First-principles data

Within harmonic transition-state theory on RPBE//rev-vdW-DF2, the reaction N2* → 2 N* on Al/Cu-terminated η2-CuAl(001) (axes b < c < a) (remark: the reactant is unbound in this method, so this means little) is found to have a log10 of the forward rate coefficient in s⁻¹ at 200 °C of -10.4, a log10 of the forward rate coefficient in s⁻¹ at 300 °C of -6.6 and a log10 of the forward rate coefficient in s⁻¹ at 400 °C of -4.0. Within harmonic transition-state theory on RPBE//rev-vdW-DF2, the elementary step CHCHCCHO* + O* → CHCHCCO* + OH* on Rh(100) is found to have a log10(k_f/s⁻¹) at 200 °C, per site at unit coverages of -1.5, a log10(k_f/s⁻¹) at 300 °C, per site at unit coverages of 1.0, a log10(k_f/s⁻¹) at 400 °C, per site at unit coverages of 2.8 and a common logarithm of the rate constant of the back reaction in s⁻¹ per site, at 300 °C and unit coverages of -1.5. Within harmonic transition-state theory on RPBE//rev-vdW-DF2, the reaction CuCl* + H* → Cu* + HCl* on Al-terminated θ-CuAl2(001) precovered with 19.2 H per nm² (cell cross-section 1.46 nm^2) (remark: the surface itself rearranges; the layer rearranges into a higher form than its reference, and a lower one may exist) is found to have a log10(k_f/s⁻¹) at 200 °C, per site at unit coverages of -10.2, a log10(k_f/s⁻¹) at 300 °C, per site at unit coverages of -6.1, a log10(k_f/s⁻¹) at 400 °C, per site at unit coverages of -3.3 and a common logarithm of the rate constant of the back reaction in s⁻¹ per site, at 300 °C and unit coverages of -0.4. the reaction Mo(PhEt)2* + O* → Mo(cyclo[C(CHCH3)CHCHCHCHCH])(PhEt)* + OH* on Mo(321) precovered with 7.8 O per nm² (1.67 nm² cell, PhEt: ethylbenzene) was studied in harmonic transition-state theory on RPBE//rev-vdW-DF2 (remark: a pose with a barely broken bond is lower; an adsorbate's ring lies on the surface, and has nearly left its metal; an adsorbed state may be short-lived; the layer rearranges into a higher form than its reference, and a lower one may exist; the barrier may be far too high, as the path may not begin at the reactant's lowest pose; only an estimate, as no saddle converged; may be too fast, as any rise to the separated fragments isn't counted), where its log10(k_f/s⁻¹) at 200 °C, per site at unit coverages equals -7.9, its log10(k_f/s⁻¹) at 300 °C, per site at unit coverages equals -4.3 and its log10(k_f/s⁻¹) at 400 °C, per site at unit coverages equals -1.8.